Simulation summary

According to GGA-PBEsol, Ti3NbC4 (Pm-3m) has a bulk modulus K of 283 GPa.
At the LDA level, CuAlHfTiO6 (R3) (remark: doubtful) shows an average electron effective mass of 4.65 m_e.
At the r²SCAN level, Ga3Al2P5(11-20) surface (No. 160) (thickness t = 7.8 Å) shows an E_vac − E_VBM of 5.8 eV.
According to MACE-MPA-0+D3(BJ) (machine-learned potential), SnS2 (No. 227) has an atomic volume of 23 Å3/atom.